Calculations on titanium-site indium in orthorhombic BaTiO3 (1 in every 8 substituted) with LAK (remark: doubtful) yield a total spin magnetic moment of the cell of 0.374 Bohr magnetons and a highest spin magnetic moment among all atomic sites of 0.024 Bohr magnetons.
With PBEsol+U, we obtain for zinc-site indium in Cu2ZnSiSe2Te2 (No. 5) (with 25% indium) (remark: doubtful) a total spin magnetic moment of the cell of 0.004 Bohr magnetons and a highest spin magnetic moment among all atomic sites of 0.000 Bohr magnetons.
With r²SCAN+rVV10, we obtain for sulfur-site antimony (site 1 of 2) in a sheet of ZrS2Br2 (with 25% antimony) a total spin magnetic moment of the cell of 1 Bohr magnetons and a highest spin magnetic moment among all atomic sites of 0.176 Bohr magnetons.
Calculations on Ge substituting for Al (next to 8 Al and 4 W) in Ti2WAgAl8 (P4mm) (1 in 16) with PBEsol (remark: doubtful: two programs disagree under PBEsol) yield a total spin magnetic moment of the cell of 0.060 Bohr magnetons.
With r2SCAN, we obtain for cadmium-site cobalt in chalcopyrite CdGeP2 (1 in every 10 substituted) a total spin magnetic moment of the cell of 3 Bohr magnetons and a highest spin magnetic moment among all atomic sites of 2.171 Bohr magnetons.
Calculations on a neutral vacancy on the actinium sublattice in K2AcLaS4 (No. 10) (32-atom supercell) with r²SCAN+D4 yield a total spin magnetic moment of the cell of 3 Bohr magnetons and a highest spin magnetic moment among all atomic sites of 0.457 Bohr magnetons.
With HSE06, we obtain for neutral nitrogen at an interstitial site in FeRh4 (No. 139) (25-atom supercell) (remark: not the ground state) a total spin magnetic moment of the cell of 19.67 Bohr magnetons and a highest spin magnetic moment among all atomic sites of 3.611 Bohr magnetons.
Calculations on a neutral vacancy on the tin sublattice in SnGe3Si2N8 (No. 166) (56-atom supercell) with mBJ yield a total spin magnetic moment of the cell of 4 Bohr magnetons and a highest spin magnetic moment among all atomic sites of 0.465 Bohr magnetons.
With r²SCAN+rVV10, we obtain for a neutral C vacancy in YMnC2 (P63/mmc) (32-atom cell) (remark: doubtful) a total spin magnetic moment of the cell of 22.53 Bohr magnetons.
With PBEsol, we obtain for oxygen-site arsenic (4-fold site) in Bi3InO6 (No. 148) (1 in every 24 substituted) a total spin magnetic moment of the cell of 1 Bohr magnetons and a highest spin magnetic moment among all atomic sites of 0.298 Bohr magnetons.
With HLE16, we obtain for scandium-site hafnium (site 2 of 2) in Sc2TiVO6 (No. 146) (with 12.5% hafnium) (remark: not the ground state) a total spin magnetic moment of the cell of 13 Bohr magnetons and a highest spin magnetic moment among all atomic sites of 2.689 Bohr magnetons.
With MVS, we obtain for magnesium-site silicon (site 2 of 2) in beta-MgMoO4 (1 in every 4 substituted) a total spin magnetic moment of the cell of 2 Bohr magnetons and a highest spin magnetic moment among all atomic sites of 0.731 Bohr magnetons.